Computed values

[r2SCAN] Mg₂Ni₃Ge (R-3m, no. 166): color coordinate L* = 79, a* = 3, b* coordinate in CIELAB colour space = 7, C* (CIELAB color) = 7